First-principles data

MgGeO3 in Pbca, biaxially strained by -0.75% in the (001) plane by GGA-PBEsol → energy relative to the unstrained cell 0.837 meV/atom, mean in-plane stress, positive in tension -1.583 GPa
ordered Si0.5Ge0.375Sn0.125 in Pmm2, biaxially strained by +4.5% in the (010) plane by r²SCAN → energy relative to the unstrained cell 47.43 meV/atom, mean in-plane stress, positive in tension 7.032 GPa
Pd3Cu2AuPt2 in C2/m, uniaxially strained by +3.6% along [010] by SevenNet-l3i5 (machine-learned potential) → energy relative to the unstrained cell 4.271 meV/atom, uniaxial stress, positive in tension 2.671 GPa
Cd2Hg2ZnSe3S2 in Cm, +1% biaxial strain in the (100) plane by PET-OMat-S (machine-learned potential) → energy relative to the unstrained cell 1.250 meV/atom, mean in-plane stress, positive in tension 0.726 GPa
VNbN2 in Pmm2, under uniaxial strain of +1.5% in the [010] direction, other dimensions fixed by SevenNet-0 (machine-learned potential) → energy relative to the unstrained cell 3.251 meV/atom, uniaxial stress, positive in tension 6.880 GPa
Pb4SnS3Se2 in I4/mmm, +2% uniaxial strain along [110] by GGA-PBEsol → energy relative to the unstrained cell 4.214 meV/atom, uniaxial stress, positive in tension 2.491 GPa
Ta8W in I4/mmm, +3.6% shear strain between [100] and [001] by PET-MAD-S 1.6 (machine-learned potential) → energy relative to the unstrained cell 3.832 meV/atom, shear stress 1.922 GPa
Ca3BaGe4O12 in Pm, ε_biax = -3.6% in the (100) plane, all other strains zero by PET-OMat-S (machine-learned potential) (remark: doubtful) → energy relative to the unstrained cell 38.81 meV/atom, mean in-plane stress, positive in tension -16.68 GPa